{"compound": "ZnGeP2 (zinc germanium diphosphide)", "space_group": "P-4m2, #115", "system": "under biaxial strain of +1% in the (001) plane", "method": "DFT-HSE06", "calculated direct band gap [eV]": 1.100, "lab value": "unstrained ZnGeP2 (chalcopyrite, I-42d): smallest direct gap 2.37 eV (300 K, A transition, pseudodirect material)"}
{"compound": "MgVO2", "space_group": "C2/m, #12", "method": "DFT-r2SCAN", "electron effective mass m* [m0]": 1.21}
{"compound": "Y2O", "space_group": "Fddd", "method": "DFT-r2SCAN", "volume [Å^3/atom]": 20.2}
{"compound": "HfAu2CuZn2", "space_group": "C2/m, #12", "method": "SevenNet-l3i5 (machine-learned potential)", "frequency of the highest optical mode at Γ in the computed cell [cm⁻¹]": 192.4}